First-principles data

HSE06 predicts that an As vacancy with added H near the interface of Al2O3 on Ga-terminated GaAs(001) (1.7 Å into the GaAs from interface 1, the upper cation-terminated (001) face of GaAs against Al2O3) (remark: one site in one model; the passivant doesn't stay bonded at the defect; its depth differs with its charge; this method missed its lab check) has a Fermi contact coupling of 69Ga at the atom carrying the most spin, charge state +3 of 2023.7 MHz.
HSE06 predicts that a V_In defect in the vicinity of the interface between Al$_{2}$O$_{3}$ and the As-terminated (001) surface of In$_{0.5}$Ga$_{0.5}$As (8.4 Å into the In0.5Ga0.5As from interface 2, the lower As-terminated (001) face of In0.5Ga0.5As against Al2O3, at a site bonded to 4 As) (remark: one site in one model; the defect moves or rebonds away from this site; this method missed its lab check) has a Fermi contact coupling of 69Ga at the atom carrying the most spin, charge state 0 of 670.1 MHz.
HSE06 predicts that an O monovacancy close to the am-SiO$_{2}$/beta-Ga$_{2}$O$_{3}$(-201) heterointerface (6.1 Å into the β-Ga2O3 from interface 1, at a site bonded to 4 Ga) (remark: one site in one model; this method missed its lab check) has a Fermi contact coupling of 69Ga at the atom carrying the most spin, charge state +1 of 1141.3 MHz.